Computed values

O(2×2)/Ru(0001) surface with hcp-site O at 1/4 ML coverage, surface Ru atom (bonded to 9 Ru, and to C of the adsorbate; 1.2 Å below the adsorbate-free surface's top heavy atom) beside reacted HfCp2Me2 (split into C11H13Hf (on O) and CH3 (on Ru)), areal coverage of 0.99 per square nanometer by RPBE ΔSCF on r2SCAN+rVV10 geometries (remark: its lab check passed, but had no case like this; other products may be lower) => core-level Ru 3d5/2 binding energy (from the Fermi level, calibrated to one measured line) 279.67 eV, core-level Ru 3d5/2 binding-energy shift (relative to the substrate's own line) -0.32 eV
clean (110) surface of RuAl, surface Ru atom (bonded to 6 Al and 4 Ru, and to N of the adsorbate; 0.2 Å above the adsorbate-free surface's top heavy atom) beside intact adsorbed N2, areal coverage of 1.00 per square nanometer by PBEsol ΔSCF on r2SCAN+rVV10 geometries (remark: its lab check passed, but had no case like this; its calibration, in a metal, may not carry over) => core-level Ru 3d5/2 binding energy (from the Fermi level, calibrated to one measured line) 279.09 eV